Simulation summary

According to r2SCAN, RuO$_2$ in contact with AlGaN$_2$(10$\bar{1}$0) has an interface energy of -0.58 J/m^2.
At the r2SCAN level, Mo3Ga on H-terminated diamond(111) shows an interface energy of 1.82 J/m^2.
According to r2SCAN+rVV10, a Ni(111) coating on BaSO$_4$(001) has an interlayer distance at the interface of 2.15 Å.
According to r2SCAN+rVV10 with HSE06 band edges, an orthorhombic PdSi(011)/cubic CdS(110) stack (remark: this method failed a lab check: a barrier's change between two metals on one substrate) has a barrier height Φ$_{Bn}$ of 0.18 eV and a barrier height Φ$_{Bp}$ of 1.93 eV.
At the r2SCAN+rVV10 level, Fm-3m Cu(111) on Fm-3m Ni(111) shows an ideal work of separation of 4.25 J/m^2, a shortest nearest-neighbor distance across the interface of 2.49 Å and a V$_{CPD}$ of 0.08 eV.
At the r2SCAN with HSE06 band edges level, a crystalline Hf$_3$ZrN$_4$ gate electrode on HfSiO$_4$, with 4.5 O/nm² at the interface (remark: a learned potential made the glass; doubtful) shows a barrier height Φ$_{Bp}$ of 4.40 eV.
According to r2SCAN+rVV10, tetragonal InGaP$_2$(100) [zincblende (110)]/tetragonal ZnSnP$_2$(110) (remark: not checked against measurements) has a valence-band offset (film minus the substrate) of -0.06 eV and a conduction-band offset (film minus the substrate) of 0.03 eV.
According to r2SCAN+rVV10, the B2 VTc(110)/tetragonal CdSnP$_2$(110) interface (remark: this method failed a lab check: work of separation) has an ideal work of separation of 2.91 J/m^2.
According to r2SCAN+rVV10 with HSE06 band edges, Cu(001) on Ca-ended CaSnO3(010) (orthorhombic perovskite structure) has a barrier height Φ$_{Bn}$ of 0.53 eV.
According to r2SCAN+rVV10 with HSE06 band edges, Fm-3m Rh(100) on P63/mmc InGaO3(11-20) (remark: this method failed a lab check: a barrier's change between two metals on one substrate) has a barrier height Φ$_{Bn}$ of 0.19 eV and a barrier height Φ$_{Bp}$ of 3.11 eV.
At the HSE06 level, NiSi$_{0.5}$Ge$_{0.5}$(010)/Si$_{0.5}$Ge$_{0.5}$(001) contact with Sc_Ni at the interface (1.62×10¹⁴/cm²) (remark: another sort of site lies lower; a lone dopant may differ; an idealized interface; the same calculation in r2SCAN failed its lab check) shows an E(Ni site, 2nd NiSi$_{0.5}$Ge$_{0.5}$ atomic layer) − E(main interface site) of 0.00 eV, a site energy for Ge-site substitution in the third atomic plane of NiSi$_{0.5}$Ge$_{0.5}$ (referenced to the main interfacial site) of 0.18 eV and an energy for Ni-site substitution in the NiSi$_{0.5}$Ge$_{0.5}$ interior with respect to the main interfacial site of 1.55 eV.
At the r2SCAN with hybrid band edges level, the Al$_{0.6}$Hf$_{0.4}$O$_{1.7}$/GaN interface (remark: a learned potential made the glass; this method failed a lab check: barrier for electrons) shows a conduction-edge offset (insulator relative to the semiconductor) of 2.363 eV.
According to r2SCAN+rVV10, a TiAl(101) coating on O-terminated PtCoO$_2$(0001) (remark: this method failed its lab check) has an ideal work of separation of 4.41 J/m^2, a work of adhesion (capped at twice the metal surface energy) of 4.09 J/m^2 and a wetting angle of 0 °.
At the r2SCAN+rVV10 level, a Ga(010) coating on rutile-structured TiO$_2$(110) shows an interlayer distance at the interface of 1.48 Å.
At the r2SCAN+rVV10 level, the cubic BP(110)/orthorhombic RuP$_2$(010) interface shows an ideal work of separation of 1.81 J/m^2, a shortest nearest-neighbor distance across the interface of 1.91 Å and an interface dipole potential of 0.25 eV.
At the r2SCAN level, a largely disordered Pt$_3$Lu gate electrode on HfO$_2$, with 4.5 O/nm² at the interface (remark: a learned potential made the glass; this method failed its lab check) shows a Φ$_m$,eff of 5.098 eV.